Q: What does r²SCAN give for titanium tin carbide MAX phase?
A: The average DOS within approximately ±0.4 eV of the Fermi level is 0.467 states/eV per atom.

Q: What does AM05 give for LaPtGe2 in Cmcm (remark: doubtful: it includes the strain energy of another functional's geometry)?
A: The ΔH_f is -0.93 eV/atom.

Task: estimate the AM05 result for MgAgAs in P4/nmm (remark: doubtful: it includes the strain energy of another functional's geometry).
Answer: ΔH_f -0.29 eV/atom

Q: What does HSE06+D3 give for an atomically thin sheet of ZrSeHI (two layers, parallel, Se over Zr)?
A: The calculated E_g is 0.93 eV.

Task: estimate the HSE06 result for V10PtRh in Pmma (2 + 2 superlattice).
Answer: ΔH_f -0.35 eV/atom

Task: estimate the LDA result for an atomically thin sheet of cobalt monoselenide (two layers, parallel, Se over a hollow).
Answer: electron work function 4.34 eV

Q: What does r²SCAN give for RhPt2AlGa in Cmmm (1 + 1 superlattice)?
A: The D_calc is 13.41 g/cc, the mean nearest-neighbour (NN) spacing is 2.555 Å, the lattice parameter a is 2.932 Å, the b lattice parameter is 16.82 Å, the cell parameter along the c axis is 5.927 Å and the mean interatomic distance between aluminum and its 13 nearest neighbouring atoms is 2.722 Å.

Task: estimate the HSE06 result for cubic stannous telluride.
Answer: calculated E_g 0.24 eV
Experiment gives it a band gap of 0.3 eV (rock-salt, 0 K, direct).

Task: estimate the LDA result for BaFeCoP2 in I-4m2 (remark: doubtful: it includes the strain energy of another functional's geometry).
Answer: ΔH_f -1.01 eV/atom

Task: estimate the MACE-MPA-0 (machine-learned potential) result for BaEuZn4Si3Ge in Amm2 (1 + 1 superlattice).
Answer: atomic volume 20.3 A^3/atom

Task: estimate the PET-OMat-S (machine-learned potential) result for Ti2In2N in R-3m.
Answer: ΔH_f -0.85 eV/atom

Q: What does PBEsol give for Fe2Co2Ni3Pd3 in Pm (1 + 1 superlattice)?
A: The mean interatomic distance between nickel and its 12 nearest neighbouring atoms is 2.579 Å and the mean interatomic distance between palladium and its 12 nearest neighbouring atoms is 2.590 Å.